Computed values

| Formula | Space group | System | Functional | Remark | Quadrupole coupling constant C_Q(²⁷Al) [MHz] | Local spin population from Voronoi analysis [electrons] |
|---|---|---|---|---|---|---|
| AlN | - | vacancy–Zn complex (VN–ZnAl), charge -1, spin 1/2, about Cs symmetry, nucleus: Al with 4 N at 1.87 to 1.89 Å, 3.05 Å from the atom with the most spin | PBEsol on HSE06 geometries | - | 0.70 | 0.008 |
| theta-Al₂O₃ | No. 12 | N–F complex (NO–FO), charge -1, spin 1/2, on the O site with 3 Al at a mean 1.83 Å and the O site with 4 Al at a mean 1.93 Å, about C1 symmetry, nucleus: Al with 3 O at 1.77 to 1.80 Å and 1 F at 1.82 Å, with the most spin | PBEsol on HSE06 geometries | this charge is never the stable one | 7.97 | 0.220 |